Simulation summary

Formula & Case & Theory & Remark & ¹¹⁵In quadrupolar coupling constant C_Q [MHz] & Quadrupolar asymmetry parameter ηQ \\
\hline
low-density amorphous InGaZnO₄ (4.75 g/cm³) & In atom (neighbours O at 2.05, 2.10, 2.26 and 2.40 Å; H at 1.76 Å; nearest metal Zn at 3.13 Å; 1.76 Å from the defect) at interstitial H (charge -1; as H on metal; nearest metals In at 1.8 Å, Ga at 2.7 Å, Zn at 2.8 Å, Ga at 3.1 Å and In at 3.3 Å) & r2SCAN & such values missed their lab check, which had only other elements; a learned potential made the glass; usually not the lowest form at this charge & -371 & 0.76 \\